A C atom (in C9H17N2O3Zr; bonded to H, 2 C and Zr; one of 5 alike) of the adsorbed product of the step O-Zr(C5H5)(NMe2)2* + O3 → O-Zr(C5H5)(NMe2)(NMeCH2-OOOH)* (earlier: ZrCp(NMe2)3 binds at O-H and loses NMe2 as HNMe2) on α-cristobalite SiO2(101) with 4.9 single silanols per nm² (coverage 0.61 per nm²) was studied in HSE06 ΔSCF on r2SCAN+rVV10 geometries (remark: not checked against measurements; the product may have lower forms), where its core-level C 1s binding-energy shift (relative to C bonded to H, 2 C and Zr in gaseous ZrCp(NMe2)3) equals 0.65 eV.
A C atom (bonded to H, N and C; one of 2 alike) of intact adsorbed pyridine on am-Al2O3 with a surface F concentration of 7.2 at./nm² (0.90 nm⁻² coverage) was studied in HSE06 ΔSCF on r2SCAN+rVV10 geometries (remark: not checked against measurements; one small patch, and a learned potential made the glass; the surface is metastable, as it has a lower form), where its core-level C 1s binding-energy shift (relative to C bonded to H, N and C in gaseous pyridine) equals 1.40 eV.
A C atom (bonded to 3 H and Si; one of 3 alike) of intact adsorbed SiMe3(OH) on bare Ru(0001) slab (0.99 nm⁻² coverage) was studied in PBEsol ΔSCF on r2SCAN+rVV10 geometries (remark: not checked against measurements), where its core-level C 1s binding-energy shift (relative to C bonded to 3 H and Si in gaseous SiMe3(OH), after adding the adsorbate-free surface's work function) equals -0.77 eV.
Within PBEsol ΔSCF on r2SCAN+rVV10 geometries, a C atom (bonded to 4 F) of intact adsorbed CF4 on hydroxylated monoclinic HfO2(-111), with 2.3 terminal OH and 2.3 bridging OH per nm² (coverage 0.76 per nm²) (remark: not checked against measurements; less sure, as electrons probably drifted into a level that the hole pulls down) is found to have an E_B(C 1s) − E_B(C 1s of C bonded to 4 F in gas-phase CF4) of -0.86 eV.
Within r2SCAN ΔSCF on r2SCAN+rVV10 geometries, a C atom (bonded to 2 O and C, and to Mo of the surface) of intact adsorbed acetic acid on bare Mo(110) slab (0.89 nm⁻² coverage) (remark: not checked against measurements) is found to have a work-function-corrected C 1s BE shift (adsorbate-free surface Φ added) relative to C bonded to 2 O and C in gas-phase AcOH of -4.04 eV, an initial-state component of the C 1s binding-energy shift with respect to C bonded to 2 O and another C in the free AcOH molecule (vacuum-referenced by adding the adsorbate-free surface's work function) of 0.04 eV and a final-state relaxation component of the C 1s chemical shift referenced to C bonded to 2 O and C in the free AcOH molecule after adding the work function of the surface without the adsorbate of -4.08 eV.
A C atom (bonded to 3 H and N; one of 10 alike) of intact adsorbed Ta(NMe2)5 on clean Si(100)-p(2×2) surface with asymmetric dimers (0.85 nm⁻² coverage) was studied in PBEsol ΔSCF on r2SCAN+rVV10 geometries (remark: not checked against measurements; partly dissociated, with a bond stretched by over 18%; at best metastable, as a reacted form is lower), where its core-level C 1s binding-energy shift (relative to C bonded to 3 H and N in gaseous Ta(NMe2)5) equals 1.08 eV.
Within r2SCAN ΔSCF on r2SCAN+rVV10 geometries, a C atom (in C7H13N2Zr; bonded to 3 H and N; one of 2 alike) of the adsorbed product of the step N-Zr(C5H5)(NMe2)2* + NH3 → N-Zr(C5H5)(NH2)(NMe2)* + HNMe2 (earlier: ZrCp(NMe2)3 binds at N-H and loses NMe2 as HNMe2) on Si3N4(0001) (β phase, NH2: 6.0 nm⁻², NH: 6.0 nm⁻²) (0.67 nm⁻² coverage) (remark: not checked against measurements; the product may have lower forms) is found to have a C 1s core-level shift relative to C bonded to 3 H and N in gas-phase ZrCp(NMe2)3 of -1.15 eV, an initial-state part of the C 1s shift (relative to C bonded to 3 H and N in gaseous ZrCp(NMe2)3) of -0.43 eV and a final-state (screening) part of the C 1s shift (relative to C bonded to 3 H and N in gaseous ZrCp(NMe2)3) of -0.72 eV.